Calculated properties

| formula | space group | case | theory | remark | result |
|---|---|---|---|---|---|
| TaW3Mo2N6 (tantalum tungsten molybdenum nitride) | Cm | neutral Mo vacancy defect (site 1 of 2), 36-atom cell | HSE06 hybrid DFT | - | N(E) within ~0.4 eV of E_F 0.304 states/eV per atom |
| cadmium dichloride | - | neutral Cd vacancy defect in a sheet, 36-atom cell, Cl-rich | DFT (PBEsol) | - | defect formation enthalpy ΔH_f 2.40 eV |
| Au2Cu3InSn6 | R-3 | (11-20) surface, 11.2 Å film | r2SCAN meta-GGA | - | E_surf 0.59 J m⁻² |
| SrPb2O2Cl2 | C2/m | two-dimensional crystal, 3 layers | r²SCAN+rVV10 | - | EA 3.24 eV |
| Ta-W-Ir compound Ta3WIr4 | Pmmm | Ag incorporated on the Ir sublattice (next to 4 Ir and 8 Ta), 1 in 16 | vdW-DF-cx | doubtful: it includes the strain energy of another functional's geometry | substitution energy 1.91 eV |
| SiBiTe3 | - | two-dimensional crystal | r2SCAN meta-GGA | - | EA 3.86 eV |
| Ta-Mo-Co-Pt compound TaMoCo5Pt | Amm2 | - | r2SCAN meta-GGA | doubtful: it includes the strain energy of another functional's geometry | formation enthalpy -0.08 eV per atom |
| Cd3S2Te | Imm2 | (010) surface, 12.8 Å film | DFT (PBEsol) | - | calculated E_g (direct) 0.909 eV |
| ScAg8 | I4/mmm | (110) surface, 12.2 Å film | BLYP | - | E_surf 0.56 J m⁻² |
| VMo2 | Cmcm | (001) surface, 13.0 Å film | PET-MAD-S 1.6 (machine-learned potential) | - | E_surf 2.95 J m⁻² |
| Zr2AgZn6 | P6/mmm | - | TPSS | - | N(E) within ~0.4 eV of E_F 0.533 states/eV per atom |
| Ba2PbZr3O9 (barium lead zirconium oxide) | C2 | - | TASK | - | electron effective mass 0.68 m_0 |